Calculated properties

IrRuO4 (Cmmm, orthorhombic), -1.5% (100) epitaxial strain, {110} in tetragonal indexing; SCAN; density of states within about 0.4 eV of the Fermi level: 0.444 states/eV per atom
MoTiTe4 (P-6m2, hexagonal), substitutional Sb on the Te site (Sb_Te) (next to 3 Mo), biaxial ε_∥ = +1.5% on (0001), 25% Sb; LDA; density of states within about 0.4 eV of the Fermi level: 0.791 states/eV per atom
PtTiS2Se2 (P-3m1, trigonal), substitutional Bi on the S site (Bi_S), 1/8 substitution; GFN1-xTB (tight binding) (remark: doubtful: it relaxed to a cell whose proportions differ from the given one's by over 8%); density of states within about 0.4 eV of the Fermi level: 0.979 states/eV per atom
TiZrHfN3 (P3m1, trigonal), neutral Hf vacancy (V_Hf), periodic cell with 24 atoms; PBEsol; density of states within about 0.4 eV of the Fermi level: 0.314 states/eV per atom
Ti3WO8 (Cmmm, orthorhombic), neutral O vacancy (V_O) (site 2 of 3), periodic cell with 24 atoms; PBE (remark: doubtful); density of states within about 0.4 eV of the Fermi level: 0.487 states/eV per atom; spin polarisation near the Fermi level: 36.20 %
MoHf2SiC4 (P3m1, trigonal), substitutional N on the C site (N_C) (next to 1 Hf and 3 Mo), 1/16 substitution; PBEsol; density of states within about 0.4 eV of the Fermi level: 0.299 states/eV per atom
Zintl phase TlNa, substitutional In on the Tl site (In_Tl), 25% In substitution; PBE; density of states within about 0.4 eV of the Fermi level: 0.379 states/eV per atom
ZrHfCN (R3m, rhombohedral), neutral Zr vacancy (V_Zr), periodic cell with 28 atoms; LDA; density of states within about 0.4 eV of the Fermi level: 0.170 states/eV per atom
ordered Ta0.5Nb0.5SSe (P-6m2, hexagonal); LDA (remark: doubtful); density of states within about 0.4 eV of the Fermi level: 0.676 states/eV per atom
PdPtSi (F-43m, cubic); PBE; density of states within about 0.4 eV of the Fermi level: 0.390 states/eV per atom
NbWS3Se (P1); vdW-DF-cx; density of states within about 0.4 eV of the Fermi level: 0.471 states/eV per atom
tetragonal perovskite RuSrO3 (I4/mcm, tetragonal), substitutional N on the O site (N_O) (6-fold site), 16.7% N substitution; r2SCAN; density of states within about 0.4 eV of the Fermi level: 0.290 states/eV per atom; spin polarisation near the Fermi level: -63.53 %; net spin moment of the cell: 1 μB; largest spin moment on one atom: 0.369 μB
ordered Sn0.4Si0.6 (Cm, monoclinic), neutral O interstitial (O_i), periodic cell with 30 atoms; r2SCAN; density of states within about 0.4 eV of the Fermi level: 0.155 states/eV per atom
Al5N2P2As (R3m); PBEsol; density of states within about 0.4 eV of the Fermi level: 0.072 states/eV per atom
AlTlNi6N2 (P4/mmm, tetragonal), neutral Ni vacancy (V_Ni) (14-fold site), periodic cell with 40 atoms; PBEsol; density of states within about 0.4 eV of the Fermi level: 0.572 states/eV per atom
ordered Hf0.5Zr0.5N (I41/amd, tetragonal); PBEsol; density of states within about 0.4 eV of the Fermi level: 0.311 states/eV per atom